DFT results

Compound  Symmetry  Case  Functional  Surface energy [J m⁻²]
NbRhCoGa  F-43m, No. 216  (110) surface plane, 6.4 Å thin film  DFT (PBEsol)  1.91